[r2SCAN meta-GGA] Pt12Mg3Si in P4/mmm, #123: Bader volume averaged over Mg sites = 4.9 Å³, Bader volume averaged over Pt sites = 17.9 Å³, Bader volume averaged over Si sites = 10.4 Å³
[r²SCAN+rVV10 shifted to the HSE06 gap] UCl4F in I4/m, #87: threshold energy for direct absorption of 1 per micrometer = 4.58 eV, theoretical excess of the optical onset over the energy gap = 0.95 eV, threshold energy for direct absorption of 10 per micrometer = 4.85 eV, optical absorption coefficient for vertical transitions at a wavelength of 589 nm = 0.00 per μm, ideal solar cell efficiency for a 0.5 μm thick absorber with direct absorption only = 0.1 %
[r2SCAN meta-GGA] Rb4Mg3H10 in Cmce: band gap pressure coefficient = 44.2 meV/GPa, theoretical band gap volume deformation potential = -0.99 eV, theoretical change in the smallest direct energy gap per unit volumetric strain = -1.18 eV, modulus of hydrostatic compression = 22.3 GPa
[r2SCAN meta-GGA] In3P2O8 in I-43d, #220: number of 5s electrons per indium atom in filled states = 0.9, centre of gravity of the occupied In 5s states with respect to the top of the valence band = -3.83 eV, number of 5p electrons per indium atom in filled states = 1.0, centre of gravity of the occupied In 5p states with respect to the top of the valence band = -3.46 eV, number of 3p electrons per phosphorus atom in filled states = 1.0, centre of gravity of the occupied P 3p states with respect to the top of the valence band = -5.69 eV